{"compound": "gas-phase reaction B(SiH3)3 → B(SiH3)2 + SiH3", "method": "a collision-limit estimate on ωB97M(2)//PBE0-D3(BJ)", "remark": "not checked against measurements", "log10 of an upper bound on the high-pressure rate constant in s⁻¹ (200 °C)": -19.9, "log10 of an upper bound on the high-pressure rate constant in s⁻¹ (300 °C)": -13.3, "log10 of an upper bound on the high-pressure rate constant in s⁻¹ (400 °C)": -8.7}
{"compound": "gas-phase reaction Ta(O)Et3 → Ta(O)Et2 + Et", "method": "a collision-limit estimate on ωB97M-V//PBE0-D3(BJ)", "remark": "not checked against measurements", "log10 of an upper bound on the high-pressure rate constant in s⁻¹ (200 °C)": -15.1, "log10 of an upper bound on the high-pressure rate constant in s⁻¹ (300 °C)": -9.1, "log10 of an upper bound on the high-pressure rate constant in s⁻¹ (400 °C)": -4.9}
{"compound": "gas-phase reaction Cu(nacnac)(NMe3) → Cu(nacnac) + NMe3", "system": "nacnac: N,N'-dimethyl-2,4-pentanediiminato", "method": "a collision-limit estimate on PBE0-D3(BJ)", "remark": "not checked against measurements", "log10 of an upper bound on the high-pressure rate constant in s⁻¹ (200 °C)": 10.0, "log10 of an upper bound on the high-pressure rate constant in s⁻¹ (300 °C)": 11.5, "log10 of an upper bound on the high-pressure rate constant in s⁻¹ (400 °C)": 12.5}
{"compound": "gas-phase reaction Mo(PhEt)2 → Mo(PhEt) + PhEt", "system": "PhEt: ethylbenzene", "method": "a collision-limit estimate on r²SCAN-D4//PBE0-D3(BJ)", "remark": "not checked against measurements", "log10 of an upper bound on the high-pressure rate constant in s⁻¹ (200 °C)": -18.3, "log10 of an upper bound on the high-pressure rate constant in s⁻¹ (300 °C)": -11.5, "log10 of an upper bound on the high-pressure rate constant in s⁻¹ (400 °C)": -6.7}
{"compound": "the gas-phase reaction Ru(CO)4(thf) → Ru(CO)4 + THF", "system": "thf: tetrahydrofuran", "method": "a collision-limit estimate on r²SCAN-D4//PBE0-D3(BJ)", "remark": "not checked against measurements", "log10 of an upper bound on the high-pressure rate constant in s⁻¹ (200 °C)": 10.8, "log10 of an upper bound on the high-pressure rate constant in s⁻¹ (300 °C)": 12.2}
{"compound": "gas-phase reaction YCl2(NCO) → YCl2 + NCO", "method": "a collision-limit estimate on PBE0-D3(BJ)", "remark": "not checked against measurements", "log10 of an upper bound on the high-pressure rate constant in s⁻¹ (200 °C)": -37.8, "log10 of an upper bound on the high-pressure rate constant in s⁻¹ (300 °C)": -28.0, "log10 of an upper bound on the high-pressure rate constant in s⁻¹ (400 °C)": -21.1}
{"compound": "gas-phase reaction Cu(MeCp)2 → Cu(MeCp) + MeCp", "method": "a collision-limit estimate on r²SCAN-D4//PBE0-D3(BJ)", "remark": "not checked against measurements", "log10 of an upper bound on the high-pressure rate constant in s⁻¹ (200 °C)": -8.4, "log10 of an upper bound on the high-pressure rate constant in s⁻¹ (300 °C)": -3.5, "log10 of an upper bound on the high-pressure rate constant in s⁻¹ (400 °C)": -0.1}
{"compound": "gas-phase reaction Si(OH)(OMe)3 → Si(OMe)3 + OH", "method": "a collision-limit estimate on ωB97M-V//PBE0-D3(BJ)", "remark": "not checked against measurements", "log10 of an upper bound on the high-pressure rate constant in s⁻¹ (200 °C)": -45.7, "log10 of an upper bound on the high-pressure rate constant in s⁻¹ (300 °C)": -34.6, "log10 of an upper bound on the high-pressure rate constant in s⁻¹ (400 °C)": -26.8}